crystal & space group & system & functional & remark & highest phonon wavenumber at q = 0 (without LO–TO splitting) [1/cm] \\
\hline
TeMoO6 & P4mm, tetragonal & in the WMoO6 lattice & PBE & without LO-TO splitting & 936 \\
HfZr2SiO8 & C2/m, monoclinic & - & SevenNet-0+D3(BJ) (machine-learned potential) & without LO-TO splitting & 785 \\
AuAlMo2O8 & P2 & - & PET-MAD-S 1.6 (machine-learned potential) & without LO-TO splitting & 815 \\
PbGeSi4 & Imm2 & - & PBEsol & without LO-TO splitting & 451 \\
MgSnTa2O8 & Amm2 & - & SevenNet-l3i5 (machine-learned potential) & without LO-TO splitting & 856 \\
MoNbN2 & P4/mmm, tetragonal & - & PET-OMat-S (machine-learned potential) & without LO-TO splitting & 421 \\
marcasite-type RuAs2 & Pnnm & - & MACE-MPA-0 (machine-learned potential) & without LO-TO splitting & 262 \\
GaAlAs2 & Pmn2_1, orthorhombic & - & PBE & without LO-TO splitting & 358 \\